Computed values

[r2SCAN meta-GGA] beryllium- and germanium-codoped wurtzite AlN, with 4.17% and 4.17% of cation sites occupied, respectively, stress-free, one quasi-random Al44Be2Ge2N48 cell, single domain (remark: not checked against measurements): 33 component of the piezoelectric stress tensor e = 1.40 C m⁻², 31 component of the piezoelectric stress tensor e = -0.54 C m⁻², 15 component of the piezoelectric stress tensor e = -0.27 C m⁻², thin-film piezoelectric stress constant e31,f (clamped) = -0.91 C m⁻²